Y<sub>2</sub>Zn<sub>6</sub>Ge<sub>3</sub> [P-62m, hexagonal] / r²SCAN / mean Bader charge (Y) 1.65 e / mean Bader charge (Zn) 0.01 e / mean Bader charge (Ge) -1.13 e
RbTl2MoBr8 [P2/m] / HSE / theoretical least direct gap 0.57 eV
SrLaAgTeSe<sub>2</sub> [Cmcm, orthorhombic] / r²SCAN+rVV10 / electron mass (along a) 0.49 m_e / electron mass (along c) 1.3 m_e / electron mass (along b) 2.3 m_e
NiZr<sub>2</sub>Te<sub>4</sub> [Cm, monoclinic] / r²SCAN+rVV10 / elastic constant (C11) 107 GPa / elastic constant (C12) 20.3 GPa / elastic constant (C13) 33.7 GPa / elastic constant (C22) 110 GPa / elastic constant (C23) 46.2 GPa / elastic constant (C33) 91.0 GPa
BaZn<sub>2</sub>Ge<sub>2</sub> [I4/mmm, tetragonal] / r²SCAN / states at the Fermi level 0.16 per eV per atom
C16H14N2O [P-1] / r²SCAN+rVV10 / electron mass (at 22° from [1−10]) 2.5 m_e / electron mass (at 6° from [01−1]) 4.8 m_e / electron mass (at 13° from [111]) 12 m_e
Yb<sub>2</sub>IrGe<sub>2</sub> [C2/m, monoclinic] / r²SCAN / electrons per atom (filled shells, Ge 4s) 1.2 / band centre from the Fermi level (filled shells, Ge 4s) -8.84 eV / electrons per atom (filled shells, Ge 4p) 2.8 / band centre from the Fermi level (filled shells, Ge 4p) -2.93 eV
WPt<sub>2</sub> [Immm, orthorhombic] / r²SCAN / absorption of a small sphere in water (400 to 700 nm) 8.3 μm²/μm³ / absorption of a small sphere in water (700 to 1350 nm) 3.2 μm²/μm³
Pd8Au2Sn [C2/m] / r²SCAN / nearest neighbours (Pd–Pd) 2.77 Å / nearest neighbours (Pd–Sn) 2.77 Å / nearest neighbours (Pd–Au) 2.78 Å
Mg<sub>4</sub>Pd<sub>4</sub>Pt<sub>5</sub> [I4/m, tetragonal] / r²SCAN / nearest neighbours (Mg–Pt) 2.70 Å / nearest neighbours (Mg–Pd) 2.74 Å
YBi<sub>3</sub>Ru<sub>4</sub>O<sub>14</sub> [R-3m, rhombohedral] / r²SCAN / log moment slope with log volume 1.35 / hydrostatic bulk modulus 192 GPa
NaAg2HCl4 [Fmm2] / r²SCAN + SOC / valence spin splitting 0.00 meV / conduction spin splitting 0.00 meV
CoBr<sub>2</sub>·2H<sub>2</sub>O [C2/m, monoclinic] / HSE / sizes of the largest moments within atomic spheres (Co) 2.57 μB
SiO<sub>2</sub> (silicon dioxide) [Cmcm, orthorhombic] / r²SCAN / hole mass (along c) 1.1 m_e / hole mass (along b) 1.9 m_e
SrFe<sub>2</sub>B<sub>6</sub> [Immm, orthorhombic] / r²SCAN / plasma frequency 1.88 eV / rms Fermi velocity 2.42 ×10⁵ m/s / resistivity times mean free path 36.1 ×10⁻¹⁶ Ω m² / lowest plasma frequency 1.74 eV / highest plasma frequency 2.07 eV / resistivity times mean free path along best axis 29.3 ×10⁻¹⁶ Ω m²
BaAg<sub>2</sub>BiS<sub>4</sub> [I-42m, tetragonal] / r²SCAN+rVV10 / theoretical band gap 0.00 eV